Simulation summary

According to DFT (r2SCAN), Zr2MoRu5B2 (P4/mbm, No. 127) has a 4d-projected electron count per Zr site in the occupied bands of 2.8, a centre of gravity of the occupied Zr 4d states with respect to the Fermi energy of -2.96 eV, a 4d-projected electron count per Mo site in the occupied bands of 5.0, a centre of gravity of the occupied Mo 4d states with respect to the Fermi energy of -3.44 eV, a 4d-projected electron count per Ru site in the occupied bands of 7.2 and a centre of gravity of the occupied Ru 4d states with respect to the Fermi energy of -3.11 eV.